Calculated properties

With r2SCAN meta-GGA, we obtain for hydrogen interstitial defect in a-In-Zn-O, In/Zn = 1/3 (remark: a learned potential made the glass; not checked against measurements; leaves out levels buried in the valence band; some of its traps are shallow in r2SCAN, and may ionise in a larger cell) a standard deviation over sites of the filled Kohn-Sham defect level (charge -1, as a hydroxyl beside two trapped electrons) of 0.26 eV. Calculations on interstitial H in amorphous In-Ga-Zn-O with an In:Ga:Zn atomic ratio of 2:3:1 with HISS (remark: a learned potential made the glass; not checked against measurements; leaves out levels buried in the valence band; some of its traps are shallow in r2SCAN, and may ionise in a larger cell) yield a standard deviation over sites of the filled Kohn-Sham defect level (charge -1, as a hydroxyl beside two trapped electrons) of 0.69 eV. With HSE06 (relaxed in HSE06), we obtain for V_O defect in amorphous In-Ga-Zn oxide, In/Ga/Zn = 3/1/2 (remark: a learned potential made the glass; probably too shallow; leaves out levels buried in the valence band; some of its traps are shallow in r2SCAN, and may ionise in a larger cell) a scatter (standard deviation) over sites of the occupied Kohn-Sham defect level, q = 0 of 0.31 eV. Calculations on an O vacancy holding one H in amorphous In-Ga-Zn oxide (In:Ga:Zn = 4:2:3) with DD-PBE0 (remark: a learned potential made the glass; not checked against measurements; leaves out levels buried in the valence band; some of its traps are shallow in r2SCAN, and may ionise in a larger cell) yield a scatter (standard deviation) over sites of the occupied Kohn-Sham defect level, q = -1 of 0.33 eV. Calculations on a-In2O3 with interstitial H with HSE06 hybrid DFT (remark: a learned potential made the glass; not checked against measurements; leaves out levels buried in the valence band; some of its traps are shallow in r2SCAN, and may ionise in a larger cell) yield a standard deviation over sites of the filled Kohn-Sham defect level (charge -1, as a hydroxyl beside two trapped electrons) of 0.32 eV. With HSE06 (relaxed in HSE06), we obtain for O-site vacancy in 1:2 Ga:Zn amorphous oxide (cation atomic ratio) (remark: a learned potential made the glass; probably too shallow; leaves out levels buried in the valence band) a scatter (standard deviation) over sites of the occupied Kohn-Sham defect level, q = 0 of 0.28 eV. With DD-PBE0, we obtain for one H substituting for O in amorphous In-Sn-Zn oxide (In:Sn:Zn = 3:1:2) (remark: a learned potential made the glass; not checked against measurements; leaves out levels buried in the valence band; some of its traps are shallow in r2SCAN, and may ionise in a larger cell) a scatter (standard deviation) over sites of the occupied Kohn-Sham defect level, q = -1 of 0.31 eV. With r2SCAN meta-GGA, we obtain for interstitial H in amorphous In-Zn oxide (In:Zn = 1:5) (remark: a learned potential made the glass; not checked against measurements; leaves out levels buried in the valence band; some of its traps are shallow in r2SCAN, and may ionise in a larger cell) a standard deviation over sites of the filled Kohn-Sham defect level (charge -1, as a hydroxyl beside two trapped electrons) of 0.27 eV. With HISS, we obtain for the V_O+H complex in a-InGaO with In:Ga = 2:1 (remark: a learned potential made the glass; not checked against measurements; leaves out levels buried in the valence band; some of its traps are shallow in r2SCAN, and may ionise in a larger cell) a scatter (standard deviation) over sites of the occupied Kohn-Sham defect level, q = -1 of 0.45 eV. Calculations on a-Ga2O3 with interstitial H with HSE06 hybrid DFT (remark: a learned potential made the glass; not checked against measurements; leaves out levels buried in the valence band; some of its traps are shallow in r2SCAN, and may ionise in a larger cell) yield a standard deviation over sites of the filled Kohn-Sham defect level (charge -1, as a hydroxyl beside two trapped electrons) of 0.51 eV. With DD-PBE0, we obtain for the V_O+H complex in a-InZnO with In:Zn = 1:2 (remark: a learned potential made the glass; not checked against measurements; leaves out levels buried in the valence band; some of its traps are shallow in r2SCAN, and may ionise in a larger cell) a scatter (standard deviation) over sites of the occupied Kohn-Sham defect level, q = -1 of 0.40 eV. Calculations on V_O defect in amorphous In-Ga-Zn oxide, In/Ga/Zn = 2/1/3 with HISS (remark: a learned potential made the glass; leaves out levels buried in the valence band; some of its traps are shallow in r2SCAN, and may ionise in a larger cell) yield a scatter (standard deviation) over sites of the occupied Kohn-Sham defect level, q = 0 of 0.49 eV.